Simulation summary

Within DD-r2SCANH with spin-orbit coupling, BaBe(BF₄)F₃ (P2₁) is found to have a theoretical energy gap of 14.28 eV. Within r2SCAN, PaN₂ (P1) is found to have a volume per atom of 13.4 A^3/atom. Within r2SCAN+rVV10, Cu₃AlS₄ (I4̄2m) is found to have a volume per atom of 17.7 A^3/atom. Li₂CaCoO₄ (I4̄2m) was studied in r2SCAN, where its largest local moment equals 2.99 Bohr magnetons, its net magnetization equals 0.67 T and its energy gain of the FM state over the most stable alternative spin configuration equals 20 meV per magnetic atom. Within PBE, CsNaBi₃F₁₁ (P1) is found to have a ΔHf of -2.49 eV atom⁻¹. NiFe2O4 (R3m) was studied in PBE+U, where its largest local moment equals 3.88 Bohr magnetons, its net magnetization equals 0.76 T and its energy gain of the FM state over the most stable alternative spin configuration equals -147 meV per magnetic atom. Experimentally, NiFe2O4 (Fd-3m) has an ordered moment of 4.73 μB (for Fe, octahedral site, neutron diffraction). Experimentally, NiFe2O4 (spinel, Fd-3m) has a saturation magnetisation of 0.34 T (293 K). W6CoP2 (P-4m2) was studied in r2SCAN, where its bulk modulus K equals 289 GPa. BiSb3O8 (C2) was studied in r2SCAN+rVV10, where its theoretical density equals 7.63 g cm⁻³, its E_compound − E_competing phases equals -7 meV/atom and its cohesive energy equals 4.40 eV atom⁻¹. AgBiTe₂ (silver bismuth telluride) (Fd3̄m) (element: Ag) was studied in PBEsol, harmonic, where its lowest non-acoustic phonon frequency at Γ using the PBEsol functional (negative values denote imaginary modes) equals 24 cm^-1, its highest Γ-point phonon frequency without LO-TO splitting (PBEsol) equals 121 cm^-1, its lowest phonon frequency at cell-doubling q-points (PBEsol, negative if imaginary) equals 24 cm^-1, its most negative imaginary-mode wavenumber calculated with the PBEsol functional (0 if none) equals 0 cm^-1, its highest phonon frequency calculated with PBEsol equals 129 cm^-1 and its ⟨ωph⟩ from PBEsol equals 77 cm^-1. Within r2SCAN, NaLaCo₄P₄ (P4/mmm) is found to have a ΔHf of -0.76 eV atom⁻¹. Within r2SCAN, ScCoGe (Pnma) is found to have a theoretical density of 6.34 g cm⁻³, an E_compound − E_competing phases of -54 meV/atom, a cohesive energy of 4.90 eV atom⁻¹ and an electronic density of states at the Fermi level N(EF) of 0.29 per eV per atom. Within PBE, Cr3Se4 (C2/m) is found to have a magnetic moment per atom of 0.00 μ_B/atom. MgBeH3F7 (P3) was studied in r2SCAN+rVV10, where its volume per atom equals 10.1 A^3/atom. Within r2SCAN, RbCuH₂ (C2/c) is found to have a volume per atom of 17.4 A^3/atom. Within PBE+U, LiMn₂F₆ (Pc) is found to have a volume per atom of 12.3 A^3/atom. Lu₂SnTe₄ (P2/c) was studied in r2SCAN+rVV10, where its ΔHf equals -1.15 eV atom⁻¹.